Computed values

compound  space group  case  functional  shortest C-Si distance [Å]  shortest C-Ti distance [Å]  distance of C from the nearest ideal Si site [Å]  length of C's hop [Å]
Ti5Si3  P6_3/mcm, hexagonal  C_i diffusion, at the top of the highest barrier on the 3D diffusion pathway, 2 Si and 3 Ti neighboring C  r²SCAN  1.81  1.96  1.23  1.61